Simulation summary

HSE06 predicts that Ga replacing As near the interface between an Al$_2$O$_3$ overlayer and cation-terminated In$_{0.5}$Ga$_{0.5}$As(001) (cation-terminated In$_{0.5}$Ga$_{0.5}$As(001)/Al$_2$O$_3$, lower face, interface 2, 4.7 Å inside the In$_{0.5}$Ga$_{0.5}$As, 2 Ga + 2 In site coordination) (remark: one site in one model; one charge is only metastable; not converged with the cell's size; this method missed its lab check) has a +2/+1 trap level above the In$_{0.5}$Ga$_{0.5}$As valence band edge of -0.24 eV, a CTL (+2/+1) depth below the In$_{0.5}$Ga$_{0.5}$As CBM of 0.76 eV, an ε(+2/+1) − E$_{VBM}$, a-Al$_2$O$_3$ of 1.66 eV, a conduction band minimum of amorphous Al$_2$O$_3$ minus the (+2/+1) charge transition level of 3.77 eV, a +1/0 trap level above the In$_{0.5}$Ga$_{0.5}$As valence band edge of -0.02 eV and a CTL (+1/0) depth below the In$_{0.5}$Ga$_{0.5}$As CBM of 0.54 eV.
HISS predicts that near-interface V_P, fully strained (pseudomorphic) In$_{0.5}$Ga$_{0.5}$As on InP(001) (d = 8.2 Å from interface 1 into InP, NN: 4 In) (remark: one site in one model; a metastable level in HSE06; the same calculation in HSE06 missed its lab check) has a 0/-1 trap level above the In$_{0.5}$Ga$_{0.5}$As valence band edge of 0.73 eV.
TASK predicts that V_As near the In$_{0.5}$Al$_{0.5}$As/In$_{0.5}$Ga$_{0.5}$As(001) interface, with the In$_{0.5}$Al$_{0.5}$As pseudomorphic (0.7 Å into the In0.5Ga0.5As from interface 1, at a site bonded to 1 Al + 1 Ga + 2 In) (remark: one site in one model; the same calculation in HSE06 missed its lab check) has a +1/-1 trap level above the In$_{0.5}$Ga$_{0.5}$As valence band edge of 0.69 eV.